DFT results

* V$_{2}$Si (P6$_{3}$/mmc): r2SCAN density of states within about 0.2 eV of the Fermi level 1.021 states/eV per atom
* ReTe$_{2}$ (P6$_{3}$/mmc): rev-vdW-DF2 density of states within about 0.2 eV of the Fermi level 0.902 states/eV per atom
* TiN, [001] axis strained uniaxially by -1%: PW91 density of states within about 0.2 eV of the Fermi level 0.426 states/eV per atom, mean Fermi velocity 6.979 10⁵ m/s, energy relative to the unstrained cell 1.672 meV/atom, uniaxial stress, positive in tension -5.417 GPa
* HgCdSb (F$\bar{4}$3m): PBEsol density of states within about 0.2 eV of the Fermi level 0.527 states/eV per atom, mean Fermi velocity 8.737 10⁵ m/s
* InGaNSb (Pmm2): WC density of states within about 0.2 eV of the Fermi level 0.293 states/eV per atom, mean Fermi velocity 7.385 10⁵ m/s
* Ru$_{7}$Rh$_{3}$ (P3m1), +2% (10$\bar{1}$0) biaxial strain: PBE density of states within about 0.2 eV of the Fermi level 1.020 states/eV per atom
* TaSbSe$_{5}$ (I4mm): LDA density of states within about 0.2 eV of the Fermi level 0.441 states/eV per atom
* Zr4CN3 (Cmmm), -1% uniaxial strain along [001]: SCAN density of states within about 0.2 eV of the Fermi level 0.271 states/eV per atom
* InTe (Fm-3m): LDA density of states within about 0.2 eV of the Fermi level 0.426 states/eV per atom, mean Fermi velocity 10.83 10⁵ m/s
* Mg$_{2}$HgZnO$_{4}$ (P4mm): AM05 (remark: doubtful) density of states within about 0.2 eV of the Fermi level 0.039 states/eV per atom
* Ag$_{5}$PdSn$_{2}$ (Pmm2): revPBE density of states within about 0.2 eV of the Fermi level 0.292 states/eV per atom
* Mn$_{6}$GaBi (P$\bar{6}$m2): r2SCAN+rVV10 density of states within about 0.2 eV of the Fermi level 0.703 states/eV per atom, spin polarisation near the Fermi level -26.25 %, largest spin moment on one atom 3.265 μB
* ordered ZrS₀.₅Se₀.₅Te (P3m1, trigonal): rev-vdW-DF2 density of states within about 0.2 eV of the Fermi level 0.221 states/eV per atom
* Ti3VSi2Ge2 (Pmmm), +1.6% biaxial strain in the (001) plane: PBEsol (remark: doubtful: the average over energy may be far from the value at the Fermi level itself, and can even change the other way) density of states within about 0.2 eV of the Fermi level 0.680 states/eV per atom
* ThSi (Pm$\bar{3}$m): WC density of states within about 0.2 eV of the Fermi level 1.494 states/eV per atom, mean Fermi velocity 3.626 10⁵ m/s
* Cu (Fm-3m), +1.5% biaxial strain in the (110) plane: PBE density of states within about 0.2 eV of the Fermi level 0.307 states/eV per atom, mean Fermi velocity 10.86 10⁵ m/s, energy relative to the unstrained cell 3.706 meV/atom, mean in-plane stress, positive in tension 3.373 GPa